crystal, space group, method, result
monoclinic MnGdCl6, C2, HSE06 hybrid DFT, computed band gap Eg 1.44 eV
rocksaline MoMgN2, -, HSE06 hybrid DFT, computed smallest valence-to-conduction band separation at the same k-point 2.38 eV; computed fundamental gap including spin–orbit effects 1.24 eV
monoclinic AgSbSe2F6, C2/c, r2SCAN meta-GGA, mean Ag Bader volume 21.2 Å^3; mean Sb Bader volume 8.2 Å^3; mean Se Bader volume 28.4 Å^3; mean F Bader volume 16.0 Å^3
tetragonal AgLaCa2F8, I4/mmm, r2SCAN meta-GGA, EFG Vzz (Ag) -1.40 ×10²¹ V/m²; EFG asymmetry parameter η at the Ag site 0.00; EFG Vzz (Ca) 0.62 ×10²¹ V/m²; EFG asymmetry parameter η at the Ca site 0.00; modulus of the calcium nuclear quadrupole coupling e²Qq/h 0.614 MHz; maximum calcium nuclear quadrupole resonance (NQR) frequency 0.132 MHz
hexagonal NiYP, P63/mmc, r2SCAN meta-GGA, product of resistivity and electron mean free path along the least favourable axis 23.1 ×10⁻¹⁶ Ω m²
cubic Fe4HfSc, F-43m, r2SCAN meta-GGA, slope of ln(magnetic moment) vs. ln(volume) 1.00; inverse volume compressibility 140 GPa
monoclinic Li3GdB2O6, P21/c, r2SCAN meta-GGA, hole effective mass mh* at 16° from [100] 3.1 m_e; hole effective mass along the b axis 7.0 m_e; effective hole mass along a direction tilted 16° from the normal to the a–b plane 14 m_e
orthorhombic Au2ZrMg3, Pmc21, r2SCAN meta-GGA, ε′(633 nm) -8.8; ε2 at 633 nm 21
orthorhombic mercuric sulfate, Pmn21, r2SCAN meta-GGA, hole effective mass along a 1.2 m_e; hole effective mass along [001] 1.4 m_e; hole effective mass along the b axis 1.9 m_e
Cs3Al2F9, P63/mmc, HSE06 hybrid DFT, computed smallest valence-to-conduction band separation at the same k-point 9.36 eV; computed fundamental gap including spin–orbit effects 9.20 eV
Ru2Al9, P21/c, r2SCAN meta-GGA, shear modulus 49.0 GPa; Young's modulus of elasticity 127 GPa; lateral contraction ratio ν 0.29; ρ 4.15 g cm⁻³; inverse volume compressibility 97.4 GPa; universal elastic anisotropy index 0.67
rhombohedral zirconium nitride fluoride, R-3m, r2SCAN meta-GGA, C11 312 GPa; C12 148 GPa; C13 131 GPa; C33 236 GPa; C44 102 GPa; C14 55.6 GPa